## monoclinic BaCa₃Ge₄O₁₂ [Pm, No. 6]
SevenNet-l3i5 (machine-learned potential) results
enthalpy of formation: -2.16 eV/atom

## CoB2PbO6 [R-3]
LDA+U results
largest single-site spin moment (m_max): 2.652 Bohr magnetons